| compound | symmetry | method | result |
|---|---|---|---|
| CoNi2Cu2 | P-3m1 | r²SCAN+SOC | m_orb(Co) for M ∥ a 0.078 Bohr magnetons |
| MnTaTe4 | C2/m | r²SCAN+SOC | orbital magnetic moment of manganese with spins along [401] 0.053 Bohr magnetons; orbital magnetic moment of tantalum with spins along [401] -0.047 Bohr magnetons; m_orb(Mn) for M ∥ b 0.050 Bohr magnetons |
| Y2ScVO6 | R3 | r²SCAN+SOC | V orbital moment for magnetization along [0.07 0.03 1] -0.024 Bohr magnetons |
| BaMoFeP2 | I-4m2 | r²SCAN+SOC | m_orb(Ba) for M ∥ c -0.002 Bohr magnetons; m_orb(Mo) for M ∥ c 0.017 Bohr magnetons; m_orb(Fe) for M ∥ c 0.066 Bohr magnetons; m_orb(Ba) for M ∥ a -0.004 Bohr magnetons; m_orb(Mo) for M ∥ a 0.005 Bohr magnetons; m_orb(Fe) for M ∥ a 0.077 Bohr magnetons |